Computed values

clean Rh(111), surface Rh atom (bonded to 9 Rh, and to O of the adsorbate; 0.1 Å above the adsorbate-free surface's top heavy atom) beside intact adsorbed MeOH, adsorbed at an areal density of 1.01/nm² by PBEsol ΔSCF on r2SCAN+rVV10 geometries => core-level Rh 3d5/2 binding energy (from the Fermi level, calibrated to one measured line) 307.03 eV, core-level Rh 3d5/2 binding-energy shift (relative to the substrate's own line) -0.19 eV